Calculated properties

When the (101̄1) facet of VScO₃ in R3̄, #148 (8.5 Å thick layer) is calculated with r²SCAN, the net magnetic moment is 0.40 μB/atom. When the (110) surface of Rh8Sn in I4/mmm (11.5 Å film) is calculated with r²SCAN, the mean distance to the nearest neighbour is 2.647 Å, the distance between the film's outermost nuclei is 9.559 Å and the shortest distance between two atoms is 2.611 Å.